DFT results

Formula  Symmetry  Theory  Result
Ga₂GdPt₂  P4/nmm  r2SCAN meta-GGA  formation energy -1.03 eV/atom
Cu₂GeMgTe₄  I4̄2m  r2SCAN, from the elastic constants  longitudinal sound speed of a polycrystal 3.84 km/s; shear sound speed of a polycrystal 2.01 km/s; Debye temperature from the elastic constants 217 K
Cu₂MgSSe₃Si  Cm  r2SCAN's bands fitted to HSE06's (with spin-orbit coupling)  band gap of the bands used, in HSE06 with spin-orbit coupling 2.19 eV
As₄Ga₄HgSe  R3m  phonons at Γ and the response to a field (r2SCAN+rVV10)  static permittivity, as AMSET was given it 15.5; polar phonon's effective energy 14 meV